Relaxed structures from a DFT study of interstitial O at the threading edge (a-type) dislocation in SiC (P63mc)

They can include metastable forms and reference structures, such as a clean host or a free molecule. Learned potentials proposed many of the starting structures, and made any amorphous part.

The defect in the dipole's cell (C240OSi240), relaxed in r2SCAN:
481
Lattice="13.9724 -16.1839 0.0157 16.7774 16.1839 -0.0009 0 0 10.0766" pbc="T T T"
Si 14.807 -13.963 0.014
Si 13.477 -11.267 0.013
Si 10.41 -11.243 0.016
Si 8.994 -8.574 0.01
Si 19.755 -5.742 0.014
Si 22.882 -5.742 0.017
Si 3.009 -3.267 0.007
Si 8.908 -3.332 0.005
Si 24.57 -3.056 0.029
Si 21.323 -2.909 0.031
Si 26.492 -0.411 0.033
Si 29.59 -0.441 0.019
Si 19.131 -0.249 0.016
Si 4.045 2.111 0.01
Si 7.65 2.096 0.018
Si 25.447 2.302 0.028
Si 28.478 2.251 0.019
Si 22.54 2.515 0.035
Si 24.177 5.048 0.014
Si 21.183 5.199 0.012
Si 22.727 7.687 0.007
Si 12.043 10.406 0
Si 16.809 13.048 0.003
Si 13.742 13.078 0.005
Si 4.81 -0.77 0.076
Si 7.118 -0.803 0.109
Si 23.321 -0.31 0.073
C 5.961 -3.47 1.85
C 15.966 -0.387 1.849
C 16.809 2.432 1.823
C 14.833 -13.966 1.904
C 10.413 -11.258 1.9
C 13.487 -11.277 1.903
C 16.623 -11.312 1.909
C 8.992 -8.601 1.888
C 12.033 -8.61 1.895
C 15.115 -8.589 1.9
C 18.232 -8.566 1.906
C 21.332 -8.544 1.909
C 7.485 -6.01 1.877
C 10.504 -5.968 1.886
C 13.532 -5.907 1.891
C 16.622 -5.844 1.893
C 22.9 -5.762 1.912
C 19.758 -5.73 1.914
C 8.913 -3.369 1.881
C 3.024 -3.261 1.889
C 11.856 -3.228 1.888
C 14.89 -3.166 1.884
C 24.608 -3.082 1.923
C 18.024 -3.048 1.882
C 21.381 -2.949 1.934
C 7.306 -0.766 1.932
C 4.681 -0.678 1.926
C 1.835 -0.492 1.878
C 10.038 -0.548 1.879
C 12.971 -0.458 1.873
C 26.518 -0.418 1.917
C 29.585 -0.444 1.905
C 18.919 -0.089 1.892
C 4.098 2.101 1.897
C 7.502 2.056 1.9
C 10.775 2.21 1.883
C 28.495 2.247 1.904
C 13.874 2.298 1.862
C 25.454 2.296 1.909
C 22.512 2.442 1.934
C 19.707 2.618 1.862
C 5.817 4.814 1.892
C 8.977 4.883 1.896
C 12.102 4.972 1.881
C 15.148 5.049 1.867
C 24.174 5.012 1.89
C 18.143 5.128 1.864
C 21.177 5.145 1.883
C 10.47 7.668 1.891
C 13.56 7.702 1.882
C 16.606 7.728 1.877
C 19.65 7.699 1.879
C 22.724 7.651 1.882
C 21.202 10.219 1.876
C 18.177 10.336 1.883
C 12.054 10.387 1.892
C 15.136 10.382 1.886
C 16.817 13.034 1.89
C 13.761 13.063 1.895
C 23.388 -0.332 1.957
Si 13.196 -14.861 2.534
Si 11.909 -12.166 2.534
Si 15.011 -12.184 2.527
Si 10.495 -9.497 2.53
Si 13.563 -9.496 2.528
Si 16.67 -9.492 2.526
Si 19.788 -9.509 2.525
Si 9.001 -6.862 2.524
Si 5.949 -6.815 2.524
Si 12.032 -6.84 2.524
Si 15.098 -6.784 2.522
Si 18.217 -6.712 2.527
Si 21.326 -6.68 2.533
Si 7.458 -4.293 2.514
Si 4.452 -4.245 2.515
Si 10.427 -4.216 2.518
Si 13.417 -4.12 2.516
Si 16.517 -4.032 2.514
Si 26.132 -4.006 2.543
Si 19.735 -3.847 2.548
Si 5.983 -1.768 2.51
Si 8.735 -1.625 2.516
Si 3.193 -1.499 2.535
Si 11.575 -1.441 2.51
Si 14.556 -1.376 2.495
Si 17.6 -1.263 2.474
Si 27.994 -1.346 2.542
Si 5.7 0.985 2.471
Si 9.284 1.171 2.498
Si 2.361 1.258 2.508
Si 12.438 1.316 2.497
Si 26.899 1.349 2.54
Si 15.462 1.39 2.483
Si 18.322 1.619 2.455
Si 4.205 3.917 2.501
Si 7.419 3.894 2.497
Si 10.592 4.015 2.502
Si 13.679 4.089 2.499
Si 25.633 4.063 2.536
Si 16.682 4.182 2.492
Si 22.634 4.209 2.532
Si 19.664 4.317 2.507
Si 8.928 6.721 2.514
Si 12.034 6.776 2.511
Si 15.095 6.818 2.509
Si 24.226 6.757 2.527
Si 18.121 6.858 2.512
Si 21.181 6.859 2.524
Si 19.665 9.424 2.521
Si 10.479 9.491 2.52
Si 13.584 9.488 2.517
Si 16.637 9.48 2.518
Si 18.268 12.085 2.522
Si 15.254 12.152 2.522
Si 17.06 14.808 2.52
Si 22.955 -3.936 2.555
Si 24.878 -1.302 2.56
Si 23.888 1.416 2.552
Si 21 1.624 2.634
Si 21.705 -1.198 2.763
C 20.167 -0.103 2.799
C 5.963 -1.857 4.326
C 13.243 -14.864 4.434
C 11.933 -12.172 4.429
C 15.03 -12.186 4.427
C 10.503 -9.505 4.422
C 13.572 -9.502 4.424
C 16.676 -9.494 4.429
C 19.791 -9.523 4.434
C 9.004 -6.871 4.408
C 12.031 -6.852 4.415
C 5.946 -6.822 4.404
C 15.094 -6.791 4.422
C 18.219 -6.716 4.434
C 21.328 -6.693 4.44
C 4.446 -4.272 4.388
C 7.459 -4.323 4.391
C 10.423 -4.241 4.401
C 13.396 -4.134 4.411
C 16.501 -4.037 4.418
C 26.163 -4.016 4.443
C 8.763 -1.701 4.396
C 3.238 -1.52 4.409
C 11.539 -1.467 4.405
C 14.524 -1.395 4.392
C 28.064 -1.356 4.436
C 17.606 -1.276 4.351
C 24.992 -1.3 4.447
C 5.649 1.061 4.415
C 9.267 1.173 4.415
C 2.4 1.262 4.419
C 12.402 1.305 4.402
C 26.943 1.345 4.435
C 15.451 1.371 4.384
C 23.901 1.418 4.44
C 18.396 1.594 4.354
O 21.145 1.974 4.4
C 4.209 3.925 4.411
C 7.412 3.866 4.411
C 10.583 4.003 4.406
C 13.67 4.07 4.398
C 25.651 4.057 4.432
C 16.687 4.156 4.391
C 22.665 4.242 4.415
C 19.671 4.317 4.393
C 8.924 6.705 4.417
C 12.036 6.76 4.411
C 15.098 6.803 4.403
C 24.236 6.765 4.414
C 18.122 6.851 4.397
C 21.18 6.859 4.402
C 19.663 9.414 4.399
C 10.491 9.468 4.425
C 13.597 9.476 4.414
C 16.646 9.472 4.405
C 15.283 12.141 4.414
C 18.287 12.075 4.402
C 17.117 14.794 4.416
C 22.987 -3.98 4.463
C 19.74 -3.827 4.452
C 21.983 -1.257 4.554
Si 19.029 -0.149 4.756
Si 13.505 -11.283 5.049
Si 16.631 -11.314 5.042
Si 9.002 -8.599 5.049
Si 12.041 -8.616 5.046
Si 15.119 -8.594 5.043
Si 18.236 -8.572 5.045
Si 21.332 -8.553 5.047
Si 7.484 -6.024 5.043
Si 10.502 -5.98 5.043
Si 13.524 -5.916 5.039
Si 16.616 -5.847 5.04
Si 19.767 -5.728 5.046
Si 5.957 -3.515 5.045
Si 8.903 -3.422 5.046
Si 3.049 -3.274 5.036
Si 11.83 -3.243 5.035
Si 14.862 -3.174 5.027
Si 18.012 -3.045 5.026
Si 4.796 -0.694 5.002
Si 12.919 -0.475 5.03
Si 15.945 -0.406 5.004
Si 7.498 2.016 5.035
Si 4.1 2.115 5.023
Si 10.76 2.204 5.027
Si 13.862 2.278 5.02
Si 16.842 2.391 5.023
Si 5.818 4.804 5.029
Si 8.971 4.862 5.023
Si 12.097 4.957 5.024
Si 15.148 5.028 5.023
Si 18.137 5.125 5.034
Si 21.18 5.153 5.047
Si 10.474 7.653 5.032
Si 13.564 7.69 5.032
Si 16.608 7.721 5.033
Si 19.647 7.698 5.038
Si 22.723 7.65 5.046
Si 21.199 10.209 5.041
Si 18.186 10.331 5.036
Si 12.068 10.378 5.04
Si 15.15 10.375 5.037
Si 16.85 13.027 5.039
Si 13.797 13.057 5.041
Si 14.866 -13.97 5.052
Si 10.436 -11.264 5.056
Si 22.914 -5.782 5.057
Si 24.638 -3.081 5.059
Si 21.474 -2.923 5.105
Si 7.279 -1.023 5.096
Si 9.972 -0.565 5.056
Si 1.914 -0.5 5.059
Si 29.654 -0.454 5.061
Si 23.494 -0.384 5.084
Si 26.598 -0.431 5.062
Si 28.532 2.239 5.058
Si 25.493 2.284 5.069
Si 22.646 2.546 5.072
Si 19.683 2.64 5.057
Si 24.208 5.039 5.058
C 19.017 -0.316 6.745
C 14.858 -13.967 6.946
C 10.432 -11.251 6.941
C 13.498 -11.272 6.939
C 16.624 -11.308 6.937
C 9.004 -8.58 6.929
C 12.038 -8.599 6.933
C 15.115 -8.587 6.937
C 18.235 -8.578 6.943
C 21.335 -8.553 6.947
C 7.487 -5.996 6.917
C 10.497 -5.948 6.924
C 13.524 -5.899 6.929
C 16.619 -5.847 6.936
C 19.758 -5.745 6.948
C 5.956 -3.495 6.906
C 8.875 -3.35 6.911
C 3.042 -3.274 6.905
C 11.821 -3.221 6.919
C 14.868 -3.166 6.919
C 18.015 -3.064 6.927
C 5.137 -0.781 6.875
C 6.778 -0.807 6.886
C 9.815 -0.551 6.933
C 2.036 -0.506 6.941
C 12.884 -0.469 6.916
C 15.934 -0.418 6.89
C 29.678 -0.45 6.949
C 4.103 2.115 6.927
C 7.588 2.088 6.932
C 10.803 2.225 6.922
C 28.53 2.245 6.947
C 13.889 2.289 6.908
C 16.886 2.361 6.902
C 22.613 2.547 6.902
C 19.769 2.58 6.882
C 5.829 4.795 6.931
C 8.997 4.896 6.918
C 12.115 4.98 6.916
C 15.17 5.033 6.91
C 18.162 5.122 6.91
C 24.202 5.054 6.937
C 21.182 5.183 6.912
C 10.473 7.675 6.928
C 13.569 7.703 6.922
C 16.614 7.73 6.916
C 19.647 7.718 6.913
C 22.725 7.676 6.92
C 21.197 10.229 6.913
C 18.182 10.344 6.916
C 12.056 10.394 6.934
C 15.146 10.387 6.925
C 16.847 13.036 6.922
C 13.779 13.066 6.931
C 22.885 -5.75 6.961
C 24.6 -3.068 6.96
C 21.329 -2.904 6.997
C 26.603 -0.42 6.955
C 23.577 -0.34 6.963
C 25.504 2.296 6.955
Si 4.582 -2.488 7.546
Si 13.266 -2.259 7.548
Si 16.345 -2.202 7.538
Si 19.543 -2.064 7.517
Si 14.315 0.508 7.537
Si 17.35 0.573 7.485
Si 20.133 0.871 7.513
Si 12.286 3.189 7.544
Si 15.328 3.253 7.537
Si 18.258 3.388 7.545
Si 10.523 5.857 7.549
Si 13.616 5.917 7.546
Si 13.348 -13.05 7.574
Si 16.515 -13.11 7.571
Si 11.985 -10.371 7.571
Si 15.079 -10.39 7.567
Si 18.227 -10.431 7.566
Si 8.962 -10.313 7.577
Si 7.491 -7.708 7.567
Si 10.522 -7.703 7.567
Si 13.567 -7.69 7.563
Si 16.664 -7.669 7.562
Si 19.778 -7.611 7.566
Si 5.959 -5.178 7.564
Si 8.967 -5.094 7.566
Si 11.972 -5.005 7.559
Si 15.029 -4.965 7.554
Si 18.143 -4.882 7.554
Si 24.488 -4.869 7.575
Si 21.319 -4.781 7.587
Si 7.347 -2.545 7.567
Si 10.253 -2.331 7.558
Si 26.252 -2.195 7.579
Si 23.078 -2.089 7.596
Si 3.757 0.342 7.567
Si 8.095 0.337 7.582
Si 0.558 0.446 7.565
Si 11.245 0.449 7.556
Si 25.16 0.524 7.602
Si 28.205 0.475 7.582
Si 22.344 0.834 7.566
Si 5.837 2.927 7.567
Si 9.129 3.09 7.551
Si 27.063 3.168 7.582
Si 24.122 3.321 7.585
Si 21.197 3.494 7.57
Si 7.389 5.772 7.551
Si 16.64 5.979 7.55
Si 19.656 6.006 7.561
Si 22.716 5.967 7.572
Si 21.189 8.519 7.561
Si 8.907 8.59 7.557
Si 12.02 8.595 7.554
Si 15.095 8.617 7.554
Si 18.14 8.602 7.556
Si 19.728 11.166 7.557
Si 13.632 11.287 7.558
Si 16.702 11.268 7.557
Si 18.423 13.906 7.557
Si 15.378 13.961 7.559
C 7.491 -7.695 9.446
C 5.963 -5.149 9.435
C 8.982 -5.078 9.448
C 4.525 -2.475 9.429
C 7.403 -2.504 9.432
C 10.302 -2.307 9.447
C 13.313 -2.241 9.446
C 16.385 -2.186 9.442
C 3.566 0.369 9.436
C 8.291 0.375 9.437
C 11.35 0.473 9.438
C 14.395 0.53 9.427
C 17.455 0.599 9.397
C 20.4 0.895 9.427
C 22.03 0.851 9.45
C 12.322 3.207 9.441
C 15.361 3.277 9.417
C 18.297 3.394 9.412
C 21.198 3.531 9.43
C 13.627 5.93 9.44
C 16.652 5.985 9.434
C 19.661 6.018 9.438
C 22.716 5.979 9.446
C 21.194 8.528 9.442
C 15.094 8.624 9.446
C 18.137 8.607 9.443
C 19.715 11.17 9.446
C 18.373 13.916 9.448
C 14.431 -15.725 9.465
C 16.485 -13.102 9.475
C 13.308 -13.041 9.469
C 11.968 -10.364 9.464
C 15.066 -10.383 9.468
C 18.225 -10.434 9.473
C 8.943 -10.313 9.458
C 10.52 -7.698 9.454
C 13.566 -7.682 9.46
C 16.665 -7.664 9.465
C 19.776 -7.604 9.474
C 22.877 -7.589 9.476
C 11.985 -4.99 9.454
C 15.043 -4.953 9.454
C 18.152 -4.874 9.458
C 24.474 -4.861 9.478
C 21.314 -4.78 9.492
C 26.203 -2.188 9.48
C 23.022 -2.09 9.501
C 19.572 -2.044 9.468
C 25.02 0.544 9.496
C 28.119 0.487 9.474
C 5.841 2.884 9.465
C 9.16 3.106 9.458
C 27.018 3.179 9.469
C 24.07 3.313 9.464
C 7.389 5.772 9.458
C 10.533 5.869 9.453
C 12.018 8.605 9.453
C 13.614 11.296 9.455
C 16.686 11.277 9.45
C 15.33 13.969 9.454
Si 16.019 -0.39 10.04
Si 16.922 2.379 10.023
Si 16.607 -11.303 10.088
Si 12.033 -8.592 10.085
Si 15.111 -8.58 10.083
Si 18.233 -8.572 10.084
Si 21.333 -8.544 10.087
Si 7.487 -5.974 10.082
Si 10.505 -5.94 10.081
Si 13.535 -5.887 10.077
Si 16.628 -5.835 10.075
Si 5.957 -3.431 10.064
Si 11.857 -3.201 10.077
Si 14.903 -3.149 10.068
Si 18.044 -3.05 10.063
Si 1.903 -0.495 10.071
Si 9.953 -0.526 10.076
Si 12.968 -0.448 10.064
Si 10.853 2.239 10.068
Si 13.934 2.306 10.052
Si 19.811 2.574 10.067
Si 5.828 4.795 10.069
Si 9.01 4.91 10.073
Si 12.13 4.994 10.065
Si 15.181 5.048 10.058
Si 18.178 5.128 10.065
Si 10.475 7.686 10.072
Si 13.568 7.715 10.069
Si 16.615 7.736 10.071
Si 19.65 7.731 10.079
Si 21.202 10.25 10.079
Si 18.171 10.349 10.078
Si 15.132 10.396 10.075

The defect in the dipole's cell (C240OSi240, charge +1, net moment 1 μB), relaxed in r2SCAN:
481
Lattice="13.9724 -16.1839 0.0157 16.7774 16.1839 -0.0009 0 0 10.0766" pbc="T T T"
Si 13.477 -11.266 0.012
Si 10.412 -11.241 0.015
Si 8.995 -8.572 0.01
Si 3.01 -3.267 0.007
Si 8.907 -3.332 0.006
Si 24.577 -3.059 0.017
Si 26.5 -0.411 0.024
Si 29.594 -0.441 0.016
Si 19.14 -0.255 0.032
Si 23.335 -0.309 0.049
Si 4.045 2.111 0.01
Si 7.649 2.097 0.019
Si 25.451 2.306 0.023
Si 28.481 2.252 0.016
Si 22.543 2.518 0.033
Si 24.179 5.052 0.013
Si 21.183 5.202 0.014
Si 22.727 7.689 0.007
Si 16.812 13.047 0.002
Si 13.747 13.076 0.001
Si 4.81 -0.77 0.076
Si 7.117 -0.803 0.109
C 5.96 -3.47 1.85
C 16.813 2.427 1.832
C 14.834 -13.966 1.903
C 10.414 -11.259 1.899
C 13.487 -11.278 1.902
C 16.623 -11.311 1.909
C 8.992 -8.601 1.888
C 12.033 -8.61 1.895
C 15.114 -8.589 1.9
C 18.232 -8.565 1.905
C 21.332 -8.542 1.908
C 7.485 -6.01 1.877
C 10.504 -5.968 1.886
C 13.531 -5.907 1.892
C 16.62 -5.844 1.894
C 22.901 -5.763 1.906
C 19.758 -5.728 1.912
C 8.912 -3.369 1.882
C 3.024 -3.261 1.888
C 11.856 -3.227 1.89
C 14.89 -3.166 1.887
C 24.613 -3.085 1.913
C 18.024 -3.048 1.886
C 21.39 -2.957 1.911
C 7.305 -0.764 1.933
C 4.68 -0.677 1.926
C 1.835 -0.491 1.877
C 10.038 -0.547 1.88
C 12.972 -0.458 1.877
C 15.973 -0.388 1.858
C 26.522 -0.419 1.911
C 29.586 -0.445 1.902
C 23.403 -0.337 1.933
C 18.948 -0.103 1.927
C 4.098 2.101 1.897
C 7.502 2.057 1.901
C 10.775 2.211 1.885
C 28.496 2.247 1.902
C 13.875 2.297 1.867
C 25.457 2.294 1.904
C 22.516 2.441 1.934
C 19.707 2.614 1.871
C 5.817 4.816 1.892
C 8.976 4.885 1.897
C 12.102 4.973 1.883
C 15.149 5.046 1.871
C 24.176 5.013 1.889
C 18.144 5.126 1.868
C 21.177 5.143 1.885
C 10.47 7.669 1.89
C 13.56 7.701 1.883
C 16.606 7.726 1.878
C 19.65 7.698 1.88
C 22.723 7.65 1.882
C 21.202 10.219 1.876
C 18.177 10.335 1.883
C 12.056 10.386 1.889
C 15.137 10.381 1.885
C 16.818 13.034 1.888
C 13.763 13.062 1.891
Si 13.2 -14.861 2.532
Si 11.911 -12.165 2.532
Si 15.012 -12.184 2.527
Si 10.495 -9.495 2.53
Si 13.562 -9.496 2.528
Si 16.668 -9.493 2.526
Si 19.788 -9.51 2.524
Si 9 -6.861 2.525
Si 5.949 -6.814 2.524
Si 12.03 -6.841 2.524
Si 15.095 -6.786 2.522
Si 18.214 -6.714 2.525
Si 21.326 -6.682 2.529
Si 7.457 -4.293 2.515
Si 4.452 -4.245 2.516
Si 10.425 -4.216 2.519
Si 13.414 -4.121 2.518
Si 16.512 -4.035 2.515
Si 26.14 -4.01 2.536
Si 19.729 -3.851 2.536
Si 22.966 -3.943 2.535
Si 5.982 -1.768 2.51
Si 8.734 -1.625 2.517
Si 3.194 -1.499 2.534
Si 11.574 -1.441 2.513
Si 14.555 -1.377 2.499
Si 17.602 -1.266 2.484
Si 24.896 -1.306 2.539
Si 28.001 -1.347 2.536
Si 5.701 0.984 2.471
Si 9.283 1.171 2.5
Si 2.364 1.258 2.507
Si 12.435 1.316 2.501
Si 15.458 1.39 2.489
Si 23.896 1.419 2.54
Si 26.906 1.35 2.535
Si 18.324 1.614 2.466
Si 4.205 3.917 2.501
Si 7.418 3.894 2.498
Si 10.591 4.015 2.504
Si 13.677 4.089 2.502
Si 25.636 4.065 2.533
Si 16.682 4.182 2.497
Si 22.637 4.214 2.532
Si 19.664 4.319 2.512
Si 8.928 6.72 2.513
Si 12.034 6.776 2.512
Si 15.096 6.818 2.511
Si 24.227 6.759 2.526
Si 18.121 6.859 2.514
Si 21.181 6.86 2.525
Si 19.665 9.424 2.521
Si 10.482 9.489 2.516
Si 13.587 9.485 2.516
Si 16.638 9.479 2.518
Si 18.27 12.085 2.522
Si 15.258 12.15 2.52
Si 17.063 14.808 2.519
Si 21.007 1.639 2.64
Si 21.743 -1.21 2.664
C 20.226 -0.1 2.805
C 5.961 -1.858 4.327
C 13.244 -14.865 4.431
C 11.933 -12.172 4.427
C 15.03 -12.186 4.427
C 10.503 -9.505 4.421
C 13.571 -9.502 4.423
C 16.675 -9.494 4.428
C 19.791 -9.521 4.433
C 9.004 -6.871 4.408
C 12.03 -6.853 4.415
C 5.946 -6.822 4.404
C 15.093 -6.792 4.422
C 18.218 -6.715 4.432
C 21.328 -6.688 4.437
C 4.445 -4.273 4.388
C 7.458 -4.323 4.391
C 10.421 -4.241 4.402
C 13.394 -4.135 4.412
C 16.498 -4.039 4.42
C 22.988 -3.957 4.45
C 26.166 -4.017 4.437
C 19.736 -3.825 4.444
C 8.761 -1.701 4.397
C 3.237 -1.521 4.409
C 11.534 -1.467 4.407
C 14.514 -1.397 4.396
C 28.061 -1.357 4.431
C 17.581 -1.282 4.361
C 24.989 -1.308 4.434
C 5.649 1.062 4.415
C 9.265 1.174 4.417
C 2.4 1.262 4.418
C 12.399 1.306 4.406
C 26.944 1.345 4.431
C 15.446 1.372 4.391
C 23.899 1.423 4.433
C 18.388 1.601 4.366
O 21.15 1.962 4.412
C 4.21 3.926 4.411
C 7.411 3.867 4.412
C 10.582 4.004 4.408
C 13.668 4.072 4.402
C 25.651 4.058 4.429
C 16.685 4.158 4.396
C 22.666 4.244 4.413
C 19.672 4.313 4.397
C 8.924 6.707 4.416
C 12.033 6.763 4.411
C 15.098 6.803 4.405
C 18.122 6.849 4.4
C 24.236 6.765 4.413
C 21.179 6.858 4.403
C 19.663 9.413 4.399
C 10.488 9.478 4.421
C 13.597 9.476 4.413
C 16.647 9.47 4.405
C 15.284 12.14 4.412
C 18.288 12.074 4.401
C 17.116 14.793 4.414
C 22.055 -1.322 4.474
Si 18.93 -0.127 4.82
Si 13.507 -11.283 5.048
Si 16.632 -11.315 5.042
Si 9.003 -8.598 5.049
Si 12.041 -8.616 5.047
Si 15.118 -8.595 5.044
Si 18.235 -8.575 5.045
Si 21.332 -8.556 5.047
Si 7.483 -6.024 5.043
Si 10.501 -5.98 5.043
Si 13.522 -5.917 5.04
Si 16.612 -5.85 5.041
Si 19.762 -5.741 5.046
Si 5.957 -3.515 5.045
Si 8.902 -3.422 5.046
Si 3.05 -3.274 5.035
Si 11.826 -3.243 5.037
Si 14.855 -3.176 5.03
Si 17.997 -3.05 5.033
Si 4.796 -0.694 5.002
Si 12.909 -0.474 5.034
Si 15.918 -0.402 5.015
Si 7.495 2.015 5.036
Si 4.101 2.115 5.024
Si 10.755 2.205 5.03
Si 13.854 2.281 5.025
Si 16.829 2.399 5.033
Si 5.817 4.803 5.029
Si 8.969 4.861 5.023
Si 12.093 4.959 5.026
Si 15.144 5.03 5.028
Si 18.136 5.125 5.038
Si 21.18 5.156 5.05
Si 10.471 7.654 5.032
Si 13.563 7.69 5.032
Si 16.608 7.721 5.035
Si 19.647 7.699 5.04
Si 22.723 7.652 5.046
Si 21.199 10.21 5.041
Si 18.186 10.331 5.036
Si 12.071 10.377 5.038
Si 15.152 10.374 5.037
Si 16.852 13.026 5.038
Si 13.803 13.056 5.039
Si 14.869 -13.97 5.051
Si 10.438 -11.262 5.055
Si 22.911 -5.782 5.056
Si 24.654 -3.087 5.057
Si 21.435 -2.981 5.102
Si 7.277 -1.025 5.097
Si 9.967 -0.564 5.058
Si 1.915 -0.5 5.059
Si 29.657 -0.452 5.059
Si 26.608 -0.426 5.059
Si 23.547 -0.346 5.087
Si 28.538 2.241 5.056
Si 25.503 2.292 5.068
Si 19.685 2.642 5.067
Si 22.647 2.558 5.076
Si 24.21 5.043 5.058
C 19.01 -0.316 6.761
C 14.858 -13.967 6.945
C 10.432 -11.25 6.94
C 13.498 -11.272 6.938
C 16.624 -11.308 6.937
C 9.004 -8.579 6.929
C 12.037 -8.599 6.933
C 15.115 -8.587 6.937
C 18.234 -8.578 6.943
C 21.334 -8.552 6.945
C 7.486 -5.996 6.917
C 10.496 -5.948 6.925
C 13.523 -5.899 6.93
C 16.617 -5.847 6.937
C 19.755 -5.745 6.945
C 5.956 -3.496 6.906
C 8.874 -3.35 6.912
C 3.042 -3.275 6.905
C 11.819 -3.22 6.921
C 14.866 -3.166 6.922
C 18.01 -3.066 6.93
C 5.136 -0.78 6.875
C 6.776 -0.807 6.887
C 9.812 -0.55 6.935
C 2.036 -0.506 6.941
C 12.88 -0.468 6.92
C 15.929 -0.417 6.9
C 26.602 -0.42 6.949
C 29.679 -0.45 6.946
C 4.103 2.116 6.927
C 7.586 2.089 6.933
C 10.801 2.226 6.925
C 28.531 2.246 6.944
C 13.887 2.29 6.913
C 16.884 2.362 6.912
C 22.615 2.55 6.903
C 19.768 2.579 6.891
C 5.829 4.795 6.931
C 8.996 4.898 6.919
C 12.113 4.982 6.918
C 15.169 5.033 6.914
C 18.162 5.121 6.914
C 24.202 5.055 6.936
C 21.182 5.183 6.913
C 10.472 7.678 6.927
C 13.569 7.704 6.922
C 16.614 7.729 6.917
C 19.647 7.717 6.914
C 22.724 7.676 6.92
C 21.197 10.228 6.914
C 18.182 10.343 6.916
C 12.056 10.394 6.931
C 15.147 10.387 6.924
C 16.848 13.036 6.921
C 13.78 13.066 6.928
C 22.884 -5.745 6.956
C 24.602 -3.068 6.953
C 21.321 -2.898 6.984
C 23.571 -0.337 6.952
C 25.504 2.299 6.952
Si 4.582 -2.488 7.546
Si 16.337 -2.203 7.544
Si 19.529 -2.068 7.525
Si 14.306 0.511 7.545
Si 17.334 0.579 7.504
Si 20.131 0.875 7.525
Si 12.282 3.19 7.548
Si 15.323 3.256 7.545
Si 10.521 5.857 7.549
Si 13.614 5.917 7.549
Si 16.517 -13.11 7.571
Si 13.351 -13.049 7.573
Si 11.987 -10.369 7.571
Si 15.079 -10.39 7.567
Si 18.226 -10.433 7.566
Si 8.964 -10.311 7.576
Si 7.491 -7.706 7.567
Si 10.522 -7.702 7.567
Si 13.566 -7.691 7.564
Si 16.661 -7.671 7.563
Si 19.776 -7.616 7.566
Si 5.959 -5.177 7.564
Si 8.966 -5.094 7.567
Si 11.97 -5.005 7.56
Si 15.025 -4.966 7.556
Si 18.137 -4.887 7.555
Si 24.491 -4.872 7.572
Si 21.314 -4.791 7.583
Si 7.346 -2.545 7.568
Si 10.25 -2.33 7.56
Si 13.261 -2.258 7.552
Si 26.259 -2.196 7.576
Si 23.082 -2.093 7.587
Si 3.758 0.343 7.567
Si 8.093 0.337 7.583
Si 0.56 0.447 7.564
Si 11.24 0.45 7.56
Si 25.168 0.531 7.597
Si 28.211 0.477 7.579
Si 22.345 0.842 7.567
Si 5.837 2.926 7.568
Si 9.127 3.09 7.552
Si 27.067 3.172 7.58
Si 24.125 3.327 7.585
Si 18.256 3.391 7.553
Si 21.197 3.498 7.574
Si 7.388 5.77 7.551
Si 16.639 5.98 7.554
Si 19.656 6.008 7.564
Si 22.717 5.97 7.573
Si 21.189 8.52 7.562
Si 8.906 8.587 7.555
Si 12.021 8.594 7.554
Si 15.096 8.616 7.554
Si 18.14 8.602 7.557
Si 19.729 11.166 7.557
Si 13.635 11.286 7.556
Si 16.703 11.268 7.556
Si 18.425 13.906 7.557
Si 15.382 13.961 7.557
C 7.491 -7.695 9.446
C 5.963 -5.149 9.435
C 8.982 -5.078 9.448
C 4.524 -2.475 9.429
C 7.403 -2.504 9.433
C 10.302 -2.306 9.449
C 13.312 -2.241 9.449
C 16.385 -2.187 9.446
C 3.566 0.37 9.435
C 8.291 0.376 9.439
C 11.35 0.473 9.441
C 14.396 0.53 9.434
C 17.461 0.596 9.414
C 20.404 0.891 9.434
C 22.034 0.851 9.448
C 12.322 3.207 9.444
C 15.362 3.276 9.424
C 18.298 3.392 9.419
C 21.198 3.53 9.434
C 13.627 5.93 9.442
C 16.653 5.984 9.437
C 19.661 6.017 9.44
C 22.716 5.978 9.447
C 21.194 8.527 9.443
C 15.094 8.623 9.446
C 18.138 8.606 9.444
C 19.715 11.17 9.446
C 16.686 11.276 9.449
C 18.373 13.916 9.447
C 14.431 -15.725 9.463
C 16.485 -13.101 9.474
C 13.309 -13.041 9.468
C 11.968 -10.364 9.463
C 15.066 -10.383 9.468
C 18.225 -10.433 9.473
C 8.944 -10.313 9.457
C 10.52 -7.697 9.454
C 13.565 -7.682 9.461
C 16.664 -7.664 9.465
C 19.775 -7.603 9.473
C 22.877 -7.588 9.473
C 11.985 -4.989 9.454
C 15.042 -4.953 9.455
C 18.151 -4.874 9.459
C 24.475 -4.862 9.472
C 21.314 -4.782 9.484
C 26.206 -2.188 9.475
C 23.024 -2.092 9.487
C 19.573 -2.048 9.469
C 25.024 0.544 9.487
C 28.12 0.487 9.47
C 5.841 2.885 9.465
C 9.16 3.107 9.46
C 27.02 3.179 9.466
C 24.072 3.314 9.463
C 7.389 5.774 9.458
C 10.532 5.87 9.453
C 12.019 8.604 9.452
C 13.615 11.295 9.452
C 15.331 13.969 9.452
Si 16.017 -0.392 10.048
Si 16.921 2.381 10.033
Si 14.808 -13.962 10.09
Si 16.607 -11.304 10.088
Si 12.032 -8.591 10.085
Si 15.11 -8.581 10.083
Si 18.231 -8.574 10.083
Si 21.332 -8.545 10.086
Si 7.486 -5.973 10.082
Si 10.504 -5.94 10.082
Si 13.532 -5.888 10.078
Si 16.624 -5.838 10.075
Si 19.752 -5.746 10.087
Si 22.885 -5.745 10.086
Si 5.956 -3.431 10.064
Si 11.855 -3.201 10.079
Si 14.898 -3.15 10.071
Si 18.038 -3.054 10.064
Si 21.324 -2.918 10.085
Si 1.905 -0.495 10.07
Si 9.951 -0.526 10.078
Si 12.965 -0.448 10.068
Si 10.851 2.239 10.071
Si 13.932 2.307 10.058
Si 19.811 2.574 10.073
Si 5.828 4.794 10.069
Si 9.009 4.911 10.074
Si 12.129 4.994 10.067
Si 15.181 5.049 10.062
Si 18.178 5.129 10.069
Si 10.477 7.685 10.07
Si 13.57 7.714 10.07
Si 16.616 7.736 10.073
Si 19.65 7.732 10.08
Si 18.172 10.349 10.078
Si 21.202 10.25 10.08
Si 12.047 10.403 10.073
Si 15.135 10.395 10.074
